Experimentally, FeO (Fm-3m) has a formation enthalpy of -64.3 kcal/mol (291 K).
Q: What does HSE06 give for the iron oxide FeO (space group C2/c, No. 15)?
A: The formation energy is -1.52 eV per atom.